crystal; symmetry; system; theory; a-axis lattice constant [Å]; lattice parameter c [Å]; average distance from the dopant site to its 6 nearest neighbors [Å]; relative change in mean atomic volume [%]
1T-HfS₂; #164; Cu_Hf, 1 out of 9; r²SCAN+rVV10; 3.614; 5.781; 2.452; -2.580